Within r2SCAN, the (001) surface of VMn3C (vanadium manganese carbide) (space group P4/mmm, no. 123) is found to have a surface energy of 1.8 J/m2.
The (101) surface of MnFe2N3 (manganese iron nitride) (space group Imm2, no. 44) was studied in r2SCAN, where its surface energy equals 1.3 J/m2.
Within r2SCAN, a (10-11)-oriented intermetallic NaAu3Sn4 surface (space group P63mc, no. 186) is found to have a surface energy of 0.5 J/m2.
a (0001)-oriented Al2Ge2SeTe surface (space group R3m, no. 160) was studied in r2SCAN+rVV10, where its surface energy equals 0.1 J/m2.
Within r2SCAN, the (10-12) surface of MnAs2O6 (space group P-31m) is found to have a surface energy of 0.9 J/m2.
Within r2SCAN, the (10-11) surface of NaBaP (space group P63/mmc) (remark: perhaps lowered by a distortion) is found to have a surface energy of 0.5 J/m2.
Within r2SCAN, the (010) surface of VCrCo2Si2 (vanadium chromium cobalt silicide) (space group Pmn21, no. 31) is found to have a surface energy of 2.6 J/m2.
Within r2SCAN, the (110) surface of MgZnTe2 (magnesium zinc telluride) (space group Pna21, no. 33) is found to have a surface energy of 0.3 J/m2.
The (11-20) surface of Co2Si3 (cobalt silicide) (space group P-3m1, no. 164) (NSP calculation) was studied in r2SCAN, where its surface energy equals 1.4 J/m2.
Within r2SCAN, a (111)-oriented Ag6Cu2F32K5Tb surface (space group P2, no. 3) is found to have a surface energy of 0.3 J/m2.
Within r2SCAN, the (011) surface of IrGe (iridium germanide) (space group Pnma, no. 62) is found to have a surface energy of 1.4 J/m2.
The (0001) surface of HfSnSe3 (space group R3m) was studied in r2SCAN+rVV10, where its surface energy equals 0.1 J/m2.
Within r2SCAN, a (111)-oriented intermetallic Nb6NiCu surface (space group Pm-3, no. 200) is found to have a surface energy of 2.3 J/m2.
Within r2SCAN, the (110) surface of Tl2RaGeTe4 (space group I-42m) (remark: may be polar) is found to have a surface energy of 0.3 J/m2.
Within r2SCAN, a (101)-oriented Cs2O7Se2 surface (space group P21, no. 4) (remark: perhaps lowered by a distortion) is found to have a surface energy of 0.1 J/m2.
a (010)-oriented S2Te surface (space group P212121, no. 19) was studied in r2SCAN+D4, where its surface energy equals 0.1 J/m2.
a (100)-oriented KSbSeTe surface (space group P21/c, no. 14) was studied in r2SCAN+rVV10, where its surface energy equals 0.2 J/m2.
Within r2SCAN, the (11-1) surface of V3MnC2 (vanadium manganese carbide) (space group Pc, no. 7) is found to have a surface energy of 2.6 J/m2.
Within r2SCAN, the (0001) surface of CaMg2P2 (calcium magnesium phosphide) (space group P-3m1, no. 164) is found to have a surface energy of 0.8 J/m2.
a (011)-oriented intermetallic SmMo2Fe10 surface (space group Immm, no. 71) was studied in r2SCAN, where its surface energy equals 2.1 J/m2.
Within r2SCAN+rVV10, a (311)-oriented intermetallic ZrNbFe4 surface (space group F-43m, no. 216) is found to have a surface energy of 2.8 J/m2.
Within r2SCAN+rVV10, a (21-31)-oriented intermetallic ZrNbMn4 surface (space group R3m, no. 160) is found to have a surface energy of 2.4 J/m2.
a (01-14)-oriented intermetallic Sc3Ru4Zn5 surface (space group P-3m1, no. 164) was studied in r2SCAN, where its surface energy equals 1.5 J/m2.
Within r2SCAN+rVV10, the (11-23) surface of In2SnTe (indium tin telluride) (space group R3m, no. 160) is found to have a surface energy of 0.5 J/m2.